orthorhombic BMn₃ in No. 63 by r²SCAN → gain of a non-collinear order over the lowest collinear one 0.0 meV per magnetic atom, gain of a non-collinear order with the crystal held 0.0 meV per magnetic atom, gain of a non-coplanar order over the lowest flat or collinear one 0.0 meV per magnetic atom, gain of the lowest order found, collinear or not, over the try's own 0.0 meV per magnetic atom, net moment per magnetic atom with spins free to turn 0.00 μB, magnetisation with spins free to turn 0.00 T
Rb13Fe17O32 in I-4 by r²SCAN+U → gain of a non-collinear order over the lowest collinear one 0.0 meV per magnetic atom, gain of a non-collinear order with the crystal held 0.0 meV per magnetic atom, gain of a non-coplanar order over the lowest flat or collinear one 0.0 meV per magnetic atom, gain of the lowest order found, collinear or not, over the try's own 0.0 meV per magnetic atom, net moment per magnetic atom with spins free to turn 0.29 μB, magnetisation with spins free to turn 0.06 T
tetragonal O₄V₃ in No. 109 by r²SCAN+U → gain of a non-collinear order over the lowest collinear one 0.0 meV per magnetic atom, gain of a non-collinear order with the crystal held 0.0 meV per magnetic atom, gain of a non-coplanar order over the lowest flat or collinear one 0.0 meV per magnetic atom, gain of the lowest order found, collinear or not, over the try's own 0.0 meV per magnetic atom, net moment per magnetic atom with spins free to turn 0.00 μB, magnetisation with spins free to turn 0.00 T
triclinic Fe₁₆Mn₇O₃₂ in No. 2 by r²SCAN+U → gain of a non-collinear order over the lowest collinear one 0.0 meV per magnetic atom, gain of a non-collinear order with the crystal held 0.0 meV per magnetic atom, gain of a non-coplanar order over the lowest flat or collinear one 0.0 meV per magnetic atom, gain of the lowest order found, collinear or not, over the try's own 0.0 meV per magnetic atom, net moment per magnetic atom with spins free to turn 2.30 μB, magnetisation with spins free to turn 1.01 T